Calculated properties

Compound & System & Method & Remark & Electronic adsorption energy ΔE$_{ads}$, exothermic negative [eV] \\
\hline
amorphous HfO$_2$ with 6.7 F per nm², with adsorbed Si$_2$Cl$_6$ & non-dissociative adsorption, θ = 0.84 nm⁻² & ωB97M-V//r2SCAN+rVV10 & not checked against measurements; one small patch, and a learned potential made the glass; the surface is metastable, as it has a lower form; at best metastable, as a reacted form is lower in r2SCAN+rVV10 & -1.15 \\